When WZnAl2 [I-4m2] is calculated with r2SCAN (remark: without LO-TO splitting), the highest-frequency Γ mode without LO–TO splitting is 366 1/cm.